DFT results

InGaZnO4 in the R3m structure with 11.1% Mn occupancy of the Zn positions (dopant density 1.4×10²¹ cm⁻³), Ga and Zn on separate crystal planes, periodically arranged neutral dopants, cell fixed to the undoped r2SCAN one, spin-orbit interaction omitted | TASK on r2SCAN geometries (remark: not checked against measurements; the valence band edge is ill-defined) | calculated mean energy of the third-lowest majority-spin Mn d level in the gap (above the valence band edge): 1.53 eV | calculated bottom of the third-lowest majority-spin Mn d level in the gap (above the valence band edge): 1.50 eV | calculated top of the third-lowest majority-spin Mn d level in the gap (above the valence band edge): 1.55 eV | filling of the third-lowest majority-spin Mn d level in the gap: 100 % | share on Mn of the third-lowest majority-spin Mn d level in the gap: 69 %